compound & symmetry & system & method & remark & result \\
\hline
Cs$_3$Hg$_2$Br$_7$ & Cmmm & - & r2SCAN+rVV10 & - & principal EFG component V$_{zz}$ at the Hg site -7.08 ×10²¹ V/m²; η$_Q$(Hg) 0.86; abs(C$_Q$) for Hg 66.3 MHz; position of the highest-frequency peak in the mercury NQR spectrum 37.0 MHz \\
Ag$_2$ZnSiO$_4$ & Pc & - & GW (G0W0@r2SCAN) & - & calculated min. direct gap 3.03 eV; calculated E$_g$^SOC 2.87 eV; calculated direct band gap with SOC 2.98 eV \\
orthorhombic Ti$_3$B$_4$(001) on top of SiO$_2$(001) (P4$_1$2$_1$2) & - & - & r2SCAN+rVV10 & this method failed a lab check: work of separation & interfacial work of separation 1.27 J/m² \\
Ca5Al2Sb6 & Pbam & Sb vacancy, site 4h at 0.02 0.4 0.5 & DD-RSH-CAM & - & (0/1+) level relative to the valence band maximum 0.38 eV; (0/1+) level's depth below the conduction band minimum 0.24 eV; (1−/0) level relative to the valence band maximum 0.47 eV; (1−/0) level's depth below the conduction band minimum 0.15 eV \\
Ba2SrTe3 & P-3m1 & - & HSE06 with spin–orbit coupling & - & conductivity-to-relaxation-time ratio (undoped, a direction, 900 K) 3.1e-05 ×10¹⁸ per Ω m s; intrinsic σ/τ along c at 900 K 3e-05 ×10¹⁸ per Ω m s \\
TiMnIrGa & I$\bar{4}$m2 & Mössbauer hyperfine parameters of 193Ir & DFT-r2SCAN & - & Ir quadrupole splitting -0.22 mm/s; principal EFG component V$_{zz}$ at the Ir site -1.43 ×10²¹ V/m²; η$_Q$(Ir) 0.00 \\
ordered Hf$_{0.75}$Zr$_{0.25}$O$_2$ & P$\bar{1}$ & Nb$_{\mathrm{Hf}}$ defect, site 2i at 0.22 0.21 0.98 & r2SCAN with HSE06 band edges & further charges may be stable & (0/1+) level relative to the valence band maximum 3.88 eV; (0/1+) level's depth below the conduction band minimum 1.63 eV; (1−/0) level's depth below the conduction band minimum 1.11 eV \\
Fe$_2$Pd$_8$In & C2/m & - & r2SCAN with spin–orbit coupling & - & orbital magnetic moment of iron with spins along the b axis 0.055 μ_B; orbital moment μ$_L$ of Fe for spins parallel to [0.13 0 1] 0.061 μ_B \\